Relaxed structures from a DFT study of a recoiling B atom in BN (F-43m); bonded to 4 N, 184-atom cell at 0 K, 43° from pointing at a bonded neighbour, on a line that passes 0.3 Å from the B atom 2.5 Å ahead

They can include metastable forms, forms that only their symmetry keeps from distorting, and reference structures, such as a clean host or a free molecule. Many lattices were held, and may come from another functional. Learned potentials proposed many of the starting structures, and made any amorphous part.

A supercell after a recoil (92 B and 92 N atoms), relaxed in r2SCAN:
184
Lattice="-9.0221 3.6089 5.4133 1.8044 1.8044 10.8266 0 10.8266 3.6089" pbc="T T T"
B -0.125 1.979 1.808
N -0.983 1.029 2.734
N -0.922 4.691 2.703
B -2.708 3.021 2.931
B -0.016 3.745 3.594
B -1.9 5.469 3.594
B -0.132 7.352 3.642
B -1.782 1.904 3.668
B -4.003 3.749 3.653
N -2.671 4.15 4.13
N -4.857 2.833 4.486
N -0.78 2.769 4.487
N -4.739 6.461 4.531
N -1.03 10.092 4.542
N -1.026 6.445 4.55
N -2.819 8.277 4.551
B -1.651 3.613 5.281
B -5.743 3.705 5.43
B -7.388 5.578 5.442
B -0.083 5.578 5.431
B -0.115 9.211 5.446
B -1.948 11.035 5.425
B -0.002 1.917 5.455
B -4.212 5.47 5.462
B -5.579 7.403 5.46
B -1.843 7.468 5.458
B -3.723 9.194 5.454
N -2.946 5.555 5.834
N -2.198 2.804 6.321
N -3.473 2.947 6.266
N -0.901 4.636 6.293
N -8.244 4.671 6.348
N -6.473 6.502 6.347
N 0.832 2.856 6.374
N -4.951 4.616 6.361
N -4.634 8.284 6.351
N -0.971 8.337 6.362
N -2.827 10.082 6.374
N -4.675 11.887 6.371
N -2.644 6.748 6.474
B -2.098 5.316 6.966
B -7.334 7.393 7.24
B -5.526 9.187 7.25
B -7.35 10.969 7.245
B -0.103 10.978 7.247
B -5.64 12.75 7.209
B -4.037 3.749 7.278
B -7.382 3.766 7.259
B -0.061 3.787 7.259
B -5.653 5.594 7.272
B -3.704 7.439 7.286
B -0.101 7.393 7.253
B -1.914 9.214 7.267
B -3.725 10.998 7.259
N -2.875 4.591 8.105
N -8.177 6.472 8.137
N -4.616 6.46 8.133
N -6.415 8.282 8.15
N -8.23 10.079 8.149
N -6.484 11.851 8.146
N -6.472 4.668 8.182
N 0.806 4.695 8.168
N -0.93 6.502 8.246
N -2.807 8.306 8.197
N 0.797 8.295 8.163
N -4.629 10.082 8.163
N -1.016 10.102 8.171
N -2.836 11.913 8.193
N -0.928 2.902 8.253
B -2.107 3.551 8.847
B 0.103 5.785 8.889
B -3.739 5.548 9.039
B -5.525 7.378 9.049
B -7.324 9.176 9.05
B -5.573 10.954 9.048
B -7.394 12.749 9.047
B -3.962 12.779 8.96
B -0.046 2.001 9.148
B -5.592 3.758 9.094
B -7.333 5.568 9.062
B -1.867 7.382 9.067
B -3.712 9.201 9.07
B -0.114 9.196 9.067
B -1.915 11.003 9.086
N 0.878 2.827 9.915
N -2.814 2.893 9.949
N -2.797 6.439 9.949
N -8.196 8.279 9.945
N -4.716 11.847 9.949
N -8.188 4.632 9.967
N -4.64 4.669 9.95
N -6.42 6.476 9.956
N 0.8 6.472 9.98
N -4.62 8.28 9.958
N -1.017 8.304 9.978
N -6.445 10.069 9.958
N -2.821 10.1 9.98
N 0.805 10.057 9.969
N -0.914 11.823 9.989
N -8.267 11.866 9.96
N -6.531 13.639 9.967
B 1.657 1.992 10.843
B -3.739 3.781 10.845
B -3.731 11.004 10.843
B -5.545 5.571 10.852
B -7.317 7.381 10.857
B -3.755 7.4 10.873
B -0.119 7.397 10.853
B -5.531 9.189 10.856
B -1.917 9.197 10.88
B -0.064 10.946 10.886
B -7.354 10.979 10.857
B -1.718 12.729 10.918
B -5.615 12.75 10.867
B -2.101 5.747 11.059
N -4.649 6.483 11.746
N -1.019 6.47 11.724
N -2.808 11.921 11.745
N -6.432 4.657 11.75
N -2.838 4.687 11.753
N 0.888 4.746 11.802
N -6.428 8.29 11.756
N -2.833 8.28 11.77
N 0.785 8.27 11.763
N -8.227 10.091 11.762
N -4.624 10.096 11.76
N -1.014 10.073 11.791
N -6.462 11.868 11.772
N 0.804 11.862 11.767
N -8.232 13.691 11.772
N -4.755 13.667 11.826
N -1.102 2.863 11.859
B 0.007 5.572 12.585
B 1.728 7.378 12.648
B -7.308 9.203 12.644
B -1.942 3.766 12.691
B -7.322 5.56 12.678
B -3.804 5.583 12.667
B -5.557 7.383 12.656
B -1.956 7.387 12.696
B -3.733 9.196 12.67
B -0.116 9.162 12.683
B -5.53 10.987 12.66
B -1.9 10.997 12.692
B -7.344 12.792 12.672
B -3.76 12.774 12.651
N -4.687 4.655 13.525
N -6.43 6.477 13.541
N -4.668 8.3 13.548
N -2.926 6.501 13.558
N -1.032 8.225 13.591
N -6.428 10.1 13.565
N -2.815 10.074 13.579
N 0.776 10.061 13.572
N -4.619 11.882 13.564
N -1.005 11.906 13.592
N -6.443 13.677 13.591
B -5.593 5.556 14.448
B -3.84 7.388 14.439
B -7.346 7.354 14.511
B -5.547 9.191 14.472
B -1.914 9.155 14.498
B -7.304 11.021 14.463
B -3.713 10.986 14.479
B -0.115 10.996 14.475
B -5.521 12.788 14.47
B -1.87 12.838 14.521
B -7.325 14.57 14.478
N -4.724 6.469 15.344
N -6.432 8.291 15.363
N -4.635 10.094 15.365
N -6.419 11.886 15.372
N -2.832 11.882 15.372
N -4.62 13.691 15.355
B -7.328 9.152 16.274
B -5.52 10.99 16.272
B -7.33 12.777 16.276
B -3.72 12.783 16.271
B -5.554 14.581 16.251
N -6.402 10.105 17.163
N -4.627 11.886 17.173
N -6.438 13.671 17.164
B -7.339 14.578 18.08
N -6.442 15.46 18.973

A supercell after a recoil (92 B and 92 N atoms), relaxed in r2SCAN:
184
Lattice="-9.0221 3.6089 5.4133 1.8044 1.8044 10.8266 0 10.8266 3.6089" pbc="T T T"
B -0.1 1.922 1.828
N -1.02 1.018 2.705
N -1.012 4.628 2.66
B -1.919 5.559 3.511
B -1.843 1.839 3.639
B -0.09 3.734 3.575
B -3.833 3.781 3.556
B -0.089 7.348 3.58
N -2.83 4.608 4.253
N -4.707 2.83 4.388
N -0.982 2.844 4.404
N -4.711 6.422 4.433
N -0.961 6.448 4.404
N -2.827 8.294 4.437
N -1.021 10.05 4.539
B -1.948 3.777 5.2
B -3.757 5.49 5.22
B -1.908 7.342 5.223
B -0.161 1.961 5.447
B -5.517 3.742 5.441
B -7.326 5.54 5.447
B -0.172 5.548 5.427
B -5.516 7.314 5.44
B -3.716 9.098 5.434
B -0.136 9.131 5.447
B -1.923 10.924 5.439
N -2.863 2.858 5.69
N -2.807 6.383 5.693
N -8.231 4.639 6.35
N -1.103 4.643 6.346
N -6.417 6.434 6.346
N -1.065 8.203 6.334
N -2.833 10.013 6.317
N -4.641 11.855 6.312
N 0.727 2.858 6.364
N -4.576 4.637 6.352
N -4.603 8.198 6.367
N -2.817 2.881 6.998
N -2.854 6.407 7.005
B -7.312 7.341 7.238
B -0.151 7.332 7.249
B -3.733 10.911 7.193
B -7.332 10.953 7.229
B -5.59 12.764 7.184
B -7.33 3.738 7.259
B -0.189 3.751 7.264
B -5.508 5.546 7.271
B -5.524 9.133 7.25
B -1.954 9.121 7.258
B -0.12 10.937 7.26
B -3.745 3.783 7.486
B -1.934 5.487 7.496
B -3.767 7.353 7.47
N -2.84 11.804 8.016
N -8.22 6.443 8.115
N -8.219 10.056 8.109
N -4.638 10.06 8.146
N -6.447 11.866 8.129
N -6.447 4.639 8.171
N 0.756 4.653 8.186
N -6.443 8.249 8.159
N 0.76 8.251 8.158
N -1.036 10.056 8.156
N -0.971 2.869 8.311
N -0.967 6.424 8.291
N -4.711 6.45 8.292
N -2.843 8.316 8.267
N -2.801 4.645 8.448
B -3.77 12.751 8.827
B -0.004 5.63 9.044
B -7.345 9.161 9.044
B -5.534 10.98 9.046
B -7.336 12.767 9.048
B -5.59 3.738 9.117
B -7.354 5.545 9.059
B -5.589 7.35 9.114
B -1.922 7.373 9.121
B -3.742 9.199 9.101
B -0.138 9.164 9.063
B -1.952 10.982 9.059
B -1.966 3.668 9.168
B -3.764 5.557 9.183
N -8.264 8.253 9.938
N -8.241 11.864 9.942
N -4.611 11.91 9.93
N 0.788 2.851 9.997
N -8.271 4.645 9.962
N -4.677 4.643 10.033
N 0.798 6.445 9.995
N -6.496 6.453 9.994
N -2.836 6.471 10.029
N -4.664 8.276 9.991
N -1.026 8.269 9.993
N -6.449 10.072 9.95
N -2.843 10.104 9.981
N 0.749 10.071 9.969
N -1.074 11.913 9.979
N -6.428 13.673 9.95
B 1.698 1.931 10.878
B -3.767 3.725 10.891
B -0.101 3.706 10.899
B -5.589 5.552 10.887
B -1.989 5.591 10.93
B -7.394 7.361 10.867
B -3.768 7.386 10.887
B -0.116 7.369 10.863
B -5.563 9.177 10.867
B -1.94 9.19 10.872
B -7.355 10.966 10.852
B -3.73 11.005 10.872
B -0.154 10.988 10.864
B -5.524 12.793 10.865
B -1.926 12.761 11.081
N -1.027 2.853 11.774
N -2.825 4.64 11.768
N 0.759 4.635 11.754
N -6.487 4.652 11.774
N -1.029 6.422 11.757
N -4.677 6.463 11.763
N -6.482 8.266 11.763
N -2.853 8.28 11.761
N 0.781 8.257 11.75
N -8.272 10.055 11.758
N -4.659 10.081 11.761
N -1.038 10.079 11.765
N -6.45 11.867 11.761
N 0.764 11.878 11.774
N -8.251 13.655 11.761
N -2.842 11.814 11.874
N -4.713 13.681 11.881
B -1.96 3.712 12.637
B -3.787 5.559 12.642
B -0.071 5.582 12.587
B -1.957 7.379 12.64
B 1.707 7.355 12.625
B -0.127 9.179 12.637
B -7.382 5.559 12.673
B -5.586 7.367 12.656
B -7.364 9.17 12.656
B -3.764 9.177 12.657
B -1.947 10.943 12.706
B -5.555 10.97 12.664
B -3.774 12.742 12.72
B -7.357 12.762 12.67
B -0.102 12.775 12.719
N -4.682 4.646 13.525
N -2.874 6.453 13.49
N -4.685 8.262 13.535
N -1.034 8.275 13.498
N 0.787 10.069 13.532
N -6.47 6.459 13.57
N -2.856 10.047 13.569
N -6.459 10.066 13.568
N -4.665 11.853 13.599
N -1.022 11.875 13.58
N -2.842 13.636 13.645
N -6.487 13.666 13.604
B -3.799 7.367 14.418
B -1.954 9.156 14.423
B -0.126 10.976 14.432
B -5.559 5.549 14.462
B -7.348 7.354 14.483
B -5.55 9.161 14.466
B -3.748 10.944 14.48
B -7.338 10.978 14.463
B -1.941 12.729 14.496
B -5.566 12.762 14.483
B -7.382 14.574 14.484
N -4.644 6.448 15.354
N -6.439 8.253 15.377
N -4.638 10.047 15.374
N -2.837 11.832 15.381
N -6.453 11.861 15.378
N -4.66 13.657 15.382
B -7.312 9.159 16.274
B -5.527 10.951 16.266
B -3.742 12.741 16.258
B -7.355 12.774 16.269
B -5.578 14.571 16.262
N -6.419 10.049 17.164
N -4.624 11.85 17.165
N -6.449 13.667 17.165
B -7.348 14.573 18.066
N -6.442 15.475 18.974
